Computed values

Formula	Symmetry	System	Method	Calculated smallest valence-to-conduction band gap at the same k-point [eV]
NaLa2AgTe4	P2/m	-	HSE06	1.957
BaTiF6	R-3m	+2.4% uniaxial strain parallel to [11-20]	GW (G0W0 from r2SCAN)	8.684
Mg2Sc2S2Se3	P-3m1	fixed Mg2Ga2S2Se3 cell	DD-RSH-CAM	2.850
ordered Sn0.2Si0.4Ge0.4	Cm	-	rev-vdW-DF2	0.327
CuAlC4N4	P-43m	-	PBEsol	3.177
CaCu2SiS4	I-42m	on the lattice of SrCu2SiS4	HISS	3.125
SrN6	Fddd	at 7.5 GPa	MN12-SX	5.063
GaBP2	P-4m2	-0.5% uniaxial strain along [001]	WC	0.608